Compound	Space group	Functional	Result
monoclinic nickel cobalt selenide NiCo$_5$Se$_{12}$	#12	r²SCAN+rVV10	first-neighbor distance r(Co–Se) 2.35 Å; first-neighbor distance r(Ni–Se) 2.37 Å
monoclinic thallium praseodymium neodymium selenide Tl$_3$PrNd$_2$Se$_6$	#12	r²SCAN+rVV10	average Bader charge of Tl 0.57 e; average Bader charge of Pr 1.87 e; average Bader charge of Nd 1.86 e; average Bader charge of Se -1.22 e
monoclinic rubidium silver chloride Rb$_2$AgCl$_7$	#12	r²SCAN+rVV10	effective hole mass 20° away from the [101] direction 1.1 m_0; m*$_h$ (∥ [10$\bar{1}$]) 2.8 m_0; hole mass along the b-axis 5.1 m_0
C11H15BF2	P-1	r²SCAN+rVV10	computed band-gap energy 3.46 eV